Simulation summary

At the r²SCAN+U level, monoclinic La2MnGaO6 (No. 14) (T/K = 300) shows a median phonon MFP for thermal transport of 39 nm, a median v_g of heat-carrying phonons of 3.0 km s⁻¹ and a median phonon lifetime (heat-carrying modes) of 11 ps.